DFT results

We ran ωB97M-V/SMD//B3LYP-D4 with no outer waters on the reaction [Mg(OH)(H2O)5]⁺ (octahedral, singlet) → [Mg(OH)(H2O)4]⁺ (trigonal bipyramidal, singlet) in water (balanced with H2O(l)) (remark: not checked against measurements) and found that its change in standard Gibbs free energy at 25 °C is 9.8 kJ mol⁻¹.
When the aqueous conversion of [Mg(H2O)6]²⁺ (octahedral, singlet) to [Mg(H2O)5]²⁺ (trigonal bipyramidal, singlet) (balanced with H2O(l)) is calculated with LC-ωPBE-D3(BJ)/SMD//B3LYP-D4 with no outer waters (remark: not checked against measurements), the change in standard Gibbs free energy at 25 °C is 15.7 kJ mol⁻¹.
We ran r2SCAN-D4/SMD//B3LYP-D4 with no outer waters on the aqueous conversion of [In(OH)3(H2O)3] (octahedral, singlet) to [In(OH)3(H2O)] (tetrahedral, singlet) (balanced with H2O(l)) (remark: not checked against measurements) and found that its change in standard Gibbs free energy at 25 °C is 10.4 kJ mol⁻¹.
When the aqueous conversion of [TaF2(OH)4]⁻ (octahedral, singlet) to [TaOF2(OH)2]⁻ (square pyramidal, singlet) (balanced with H2O(l)) is calculated with PBE0-D3(BJ)/SMD//B3LYP-D4 with no outer waters (remark: not checked against measurements), the change in standard Gibbs free energy at 25 °C is 0.4 kJ mol⁻¹.
We ran LC-ωPBE-D3(BJ)/SMD//B3LYP-D4 with no outer waters on the aqueous conversion of [Co(C4H5NO4)(H2O)3] (octahedral, quartet, ligand bound by 1 amine N and 2 carboxyl O) to [Co(C4H5NO4)(H2O)2] (trigonal bipyramidal, quartet, ligand bound by 1 amine N and 2 carboxyl O) (balanced by liquid water; ligand, in any protonation state: iminodiacetate) (remark: not checked against measurements) and found that its change in standard Gibbs free energy at 25 °C is 4.5 kJ mol⁻¹.
We ran ωB97M-V/SMD//B3LYP-D4 with no outer waters on the aqueous conversion of [Fe(C3H6NO3)(H2O)4]²⁺ (octahedral, sextet, ligand bound by 1 alcohol O and 1 carboxyl O, protonated at amine N) to [Fe(C3H7NO3)(OH)(H2O)4]²⁺ (octahedral, sextet, ligand bound by 1 carboxyl O, protonated at alcohol O and amine N) (balanced by liquid water; ligand, in any protonation state: L-serinate) (remark: not checked against measurements) and found that its change in standard Gibbs free energy at 25 °C is 10.2 kJ mol⁻¹.
We ran r2SCAN-D4/SMD//B3LYP-D4 with no outer waters on the aqueous conversion of [VO2(H2O)4]⁺ (distorted octahedral, singlet) to [VO2(H2O)3]⁺ (trigonal bipyramidal, singlet) (balanced with H2O(l)) (remark: not checked against measurements) and found that its change in standard Gibbs free energy at 25 °C is 6.1 kJ mol⁻¹.
When the aqueous conversion of [CeCl2(H2O)7]⁺ (capped square antiprismatic, doublet) to [CeCl2(H2O)5]⁺ (capped trigonal prismatic, doublet) (balanced with H2O(l)) is calculated with ωB97M-V/SMD//B3LYP-D4 with no outer waters (remark: not checked against measurements), the change in standard Gibbs free energy at 25 °C is 6.8 kJ mol⁻¹.